ZrTa2SnC2 in R-3m
functional: r2SCAN
bulk modulus: 170 GPa